Calculated properties

compound; case; method; remark; result
a free-standing (-111) film of 2 cation layers cut from monoclinic (P21/c) HfO2; bare; r2SCAN+rVV10; "not checked against measurements; the k-mesh can miss a band edge"; depth of the bulk conduction band minimum below the mean vacuum level of the two faces 2.53 eV
Pca2_1 ZrO2 (101) slab in vacuum (8 cation layers); polar axis c, at +1.5% biaxial strain, with 1 × (OH⁻ added on the positive face and H⁺ added on the negative face) per 38 Å² cell; HSE06 on r2SCAN+rVV10 geometries; "not checked against measurements; sensitive to the arrangement of H; the k-mesh can miss a band edge"; "electron affinity from the bulk CBM at the positive polar surface 2.81 eV; Eea relative to the bulk conduction-band edge (negatively polarised face) 1.14 eV"
a free-standing (110) film of 6 cation layers cut from monoclinic (P21/c) Hf0.5Zr0.5O2; Hf and Zr in alternate planes, bare; one-shot HSE06 on r2SCAN+rVV10 orbitals and geometries; "not checked against measurements; the k-mesh can miss a band edge"; depth of the bulk conduction band minimum below the mean vacuum level of the two faces 1.35 eV
freestanding (110)-oriented rutile SnO2 (P42/mnm) film 4 cation layers thick; 2×1 cell, with 2 × (O replaced by 2 F) on each face per 43 Å² cell; r2SCAN+rVV10; "not checked against measurements; the k-mesh can miss a band edge"; depth of the bulk conduction band minimum below the mean vacuum level of the two faces 8.10 eV
cubic AlN (100) slab model (rock salt, Fm-3m, 6 cation layers, no substrate); bare; one-shot HSE06 on r2SCAN+rVV10 orbitals and geometries; "not checked against measurements; the k-mesh can miss a band edge"; depth of the bulk conduction band minimum below the mean vacuum level of the two faces -0.59 eV
freestanding (101)-oriented rutile TiO2 (P42/mnm) film 6 cation layers thick; 2×1 cell, with 5 H2O taken up on each face per 50 Å² cell; r2SCAN+rVV10; "not checked against measurements; some molecules are loosely bound and turn easily; sensitive to the arrangement of H; the k-mesh can miss a band edge"; "EA (bulk band edge, higher-vacuum-level surface) 3.93 eV; electron affinity from the bulk CBM at the surface with the lower vacuum level 3.66 eV"
a free-standing (110) film of 8 cation layers cut from zinc blende (F-43m) GaN; indexed on a 4.5 × 4.5 × 4.5 Å cell, bare; HSE06 on r2SCAN+rVV10 geometries; "not checked against measurements; the k-mesh can miss a band edge"; depth of the bulk conduction band minimum below the mean vacuum level of the two faces 3.57 eV